First-principles data

(101) surface of α-cristobalite SiO₂ with 4.9 F/nm², ligand transfer F* + SiF2Cl2 → Cl* + SiF3Cl, which hands Cl to a top Si atom (originally bonded to 3 O and 1 F), 1.63 nm² cell by r2SCAN+rVV10 (remark: not checked against measurements) => adsorption energy before reaction (negative if bound) -0.36 eV, reaction energy (from the separated reactants to the separated products) -0.02 eV, reaction energy (from the separated reactants to the adsorbed products, before desorption) -0.23 eV, desorption energy of the gaseous product 0.21 eV
amorphous HfO₂ with a surface OH density of 6.7 nm⁻², W atom (bonded to 6 Cl, and to O of the surface) of intact adsorbed WCl6, coverage 0.84 per nm² by HSE06 ΔSCF on r2SCAN+rVV10 geometries (remark: its lab check passed, but had no case like this; one small patch, and a learned potential made the glass; its calibration, in a metal, may not carry over; at best metastable, as a reacted form is lower; a bond of the surface opens; less sure, as electrons probably drifted into a level that the hole pulls down; less sure for a transition metal in a compound) => core-level W 4f7/2 binding energy (from the vacuum level of the adsorbate-free surface, calibrated to one measured line) 40.34 eV